First-principles data

band alignment in G0W0 (on r2SCAN's bands) predicts that the (0 0 1) orthorhombic Ba2WO5 surface (space group Pnma) has an ionisation energy by G0W0 at the most stable face of 5.05 eV and an electron affinity by G0W0 at the most stable face of 0.35 eV.
band alignment in G0W0 (on r2SCAN's bands) gives the (1 1 0) tetragonal MgGeP2 surface (space group I-42d) an ionisation energy by G0W0 at the most stable face of 6.17 eV.
band alignment in G0W0 (on r2SCAN's bands) gives the (0001) surface of Ba5(AsO4)3F (space group P63/m) an ionisation energy by G0W0 at the most stable face of 7.42 eV and an electron affinity by G0W0 at the most stable face of 0.07 eV.
band alignment in G0W0 (on r2SCAN's bands) gives the (1 0 1) orthorhombic Na5TlF8 surface (space group Immm) an ionisation energy by G0W0 at the most stable face of 8.85 eV and an electron affinity by G0W0 of 1.03 eV.
band alignment in G0W0 (on r2SCAN's bands) gives the (1 0 0) orthorhombic Al4SnO7 surface (space group Pmn21) (remark: edges about 0.7 eV deeper on a face of like energy) an ionisation energy by G0W0 at the most stable face of 7.99 eV and an electron affinity by G0W0 at the most stable face of 1.91 eV.
band alignment in G0W0 (on r2SCAN's bands) gives the (0 1 0) orthorhombic CdInPS surface (space group Pmn21) an ionisation energy by G0W0 at the most stable face of 6.18 eV and an electron affinity by G0W0 of 4.54 eV.
band alignment in G0W0 (on r2SCAN's bands) predicts that the (01-18) surface of KLiBi2S4 (space group R-3m) has an ionisation energy by G0W0 at the most stable face of 5.46 eV and an electron affinity by G0W0 at the most stable face of 3.12 eV.
band alignment in G0W0 (on r2SCAN's bands) predicts that the (0 1 0) orthorhombic SrSn2O3 surface (space group Pcca) has an ionisation energy by G0W0 at the most stable face of 6.75 eV and an electron affinity by G0W0 of 3.00 eV.